First-principles data

1. a free-standing (100) film of 6 cation layers cut from antipolar orthorhombic (Pbca) HfO2, indexed on a 10.0 × 5.2 × 5.0 Å cell, with 1 HF taken up on each face per 26 Å² cell: HSE06 on r²SCAN+rVV10 geometries (remark: not checked against measurements; sensitive to the arrangement of H; the k-mesh can miss a band edge) electron affinity (from the bulk band edge, mean of both faces) 3.13 eV
2. unsupported (001) nanosheet comprising 3 cationic layers of orthorhombic Pca21-ZrO₂, polar axis c, with 2 H2O taken up on each face and 1 × (H⁺ taken off on the positive face and H⁺ added on the negative face) per 27 Å² cell: HSE06 on r²SCAN+rVV10 geometries (remark: not checked against measurements; sensitive to the arrangement of H; the k-mesh can miss a band edge) electron affinity (from the bulk band edge, polarization's positive face) 1.40 eV, electron affinity (from the bulk band edge, polarization's negative face) 1.02 eV